Within r2SCAN, a (100)-oriented orthorhombic CdHgOSe surface (Pca2₁) (film thickness 6.7 Å) is found to have a computed smallest direct gap of 1.020 eV. orthorhombic LaNiSnSi (Cmcm) was studied in MACE-MPA-0 (machine-learned potential), where its shear modulus (Hill average) equals 36.47 GPa, its Young's modulus (Hill average) equals 95.02 GPa, its Poisson's ratio (Hill average) equals 0.302, its longitudinal speed of sound in a polycrystal equals 4.374 km/s, its transverse speed of sound in a polycrystal equals 2.328 km/s and its elastic Debye temperature equals 279.6 K. Within PBEsol, a film with its surfaces parallel to the (101̄0) planes of MgIn₂As₂ (roughly 10 angstroms thick, using the ordered phase's crystallographic axes, outermost indium atoms replaced by aluminum) (remark: doubtful) is found to have a density of states within about 0.2 eV of the Fermi level of 0.594 states/eV per atom. Within PET-OMat-S (machine-learned potential), neutral Hᵢ in tetragonal MnAu₉Ag₂ (P4/mmm) (24-atom supercell, referenced to the pure elements) (remark: not the ground state) is found to have a defect formation energy of 0.8 eV. Within HSE06, Ga substituting for Cd in Pb3CdS2Te2 (Pm) (1 in 4) (remark: doubtful: it includes the strain energy of another functional's geometry) is found to have a substitution energy of 0.7 eV. In experiments on AgAlSe2 (chalcopyrite, I-42d), the band gap is 2.55 eV. tetragonal AgAlSe₂ (P4₂/m) was studied in LDA, where its computed widest gap near the Fermi level equals 2.265 eV and its computed gap between filled and empty levels equals 2.265 eV. Within BEEF-vdW, monoclinic Y₂GeO₅ (C2/c) is found to have a computed widest gap near the Fermi level of 4.467 eV and a computed gap between filled and empty levels of 4.467 eV. Within r2SCAN, tetragonal Ca₅Au₄Ge (P4/mmm) is found to have a density of states within about 0.2 eV of the Fermi level of 0.559 states/eV per atom. Within HSE06+D3(BJ), neutral Se_{S} (site 2 of 4) in trigonal Pt₅S₄Se₅Te (P3m1) (supercell of 45 atoms) is found to have a density of states within about 0.4 eV of the Fermi level of 0.149 states/eV per atom. Within BEEF-vdW, monoclinic Cd₂Sn₂BiSb₃ (C2) is found to have a computed band gap of 0.0 eV. Within HISS, the (100) surface of ZnInNO (Pca21) (11.7 Å film) (remark: doubtful: it includes the strain energy of another functional's geometry) is found to have a surface energy of 1.3 J/m². Within vdW-DF3-opt2, a neutral C-on-Al antisite in TiMoAlC (P63mc) (32-atom cell, from the pure elements) is found to have a defect formation energy of 4.1 eV. Within HSE03, N_{O} (site 3 of 3) in tetragonal KLaTi₂O₆ (P4/mmm) (sublattice concentration 1/24) is found to have a computed widest gap near the Fermi level of 1.436 eV, a computed gap between filled and empty levels of 0.801 eV, a net spin moment of the cell of 1 μB and a largest spin moment on one atom of 0.570 μB. Within LDA, Cl_{O} (site 3 of 5) in orthorhombic Pb₂ScTaO₆ (Pmm2) (Cl doping level: 16.7%) (remark: doubtful: the moment doesn't fit the electron count, so bands are partly filled on this k-mesh) is found to have a net spin moment of the cell of 0.537 μB and a largest spin moment on one atom of 0.064 μB. The (110) surface of RhCu4Al5 (P4/m) (13.9 Å film) was studied in HISS, where its computed band gap equals 0.0 eV. Within LDA, an ultrathin sheet of monoclinic Ti₂Sn₃Se₁₀ (C2/m) (1-layer-thick film) (remark: doubtful: it includes the strain energy of another functional's geometry) is found to have an energy of formation of -0.5 eV per atom. Within PBEsol, Li_{Cu} in monoclinic Cu₂In₂Sb (C2/m) (sublattice concentration 1/12) is found to have a density of states within about 0.4 eV of the Fermi level of 0.355 states/eV per atom. Within r2SCAN+rVV10, rhombohedral Sn₃SiS₆ (R3) (remark: doubtful: it relaxed to a cell whose proportions differ from the given one's by over 8%) is found to have a hole mass (harmonic mean over directions) of 0.740 m_e and an energy of mixing from Si2S3 and Sn2S3 in the R-3 structure of -42.64 meV/atom. Within r2SCAN+rVV10, trigonal Ta₂WCN₂ (P3m1) is found to have a density of states within about 0.4 eV of the Fermi level of 0.101 states/eV per atom. Within r2SCAN, neutral Ga_{Sb} (site 6 of 6) in monoclinic Ga₅Al₃As₂Sb₆ (Pm) (supercell of 32 atoms) is found to have a mean outward shift of the defect site's first shell of neighbours of -0.128 Å and a largest shift of a host atom of 0.155 Å. Sn substituting for Ge (6-fold site) in BaGe7P12 (R-3) (1 in 14) was studied in r2SCAN+SOC, where its substitution energy equals -0.3 eV. rhombohedral Al₂PSb (R3̄m) was studied in HSE06, where its computed band gap equals 0.0 eV. Within r2SCAN, the (10-10) surface of Hf2ZrMo3N6 (P-62m) (13.2 Å film) is found to have a work function of 4.2 eV. Within r2SCAN, the (11-20) surface of Ni3Cu (R-3m) (3.7 Å film) is found to have a net moment of 0.6 μB per atom.